| Formula | Symmetry | Functional | Calculated band-gap energy [eV] | experimental value |
|---|---|---|---|---|
| AlO4Ru | P-42_1m, #113 | HSE | 1.48 | - |
| RbSbTe2 | P6_3/mmc, #194 | r2SCAN+rVV10 | 0.89 | - |
| CaCu2S4Si | Pmn2_1, #31 | HSE | 3.22 | - |
| matlockite-type SrClF | P4/nmm | DD-r2SCANH with spin-orbit coupling | 9.25 | - |
| MoNi | Pmma, #51 | r²SCAN | 0.00 | - |
| half-Heusler BiLiMg | F-43m, #216 | HSE06 with spin-orbit coupling | 0.48 | band gap = 0.4 eV (antifluorite type) |
| B4MnNp | Pbam, #55 | r²SCAN | 0.00 | - |
| IrSiS | Pc | r2SCAN+rVV10 | 1.08 | - |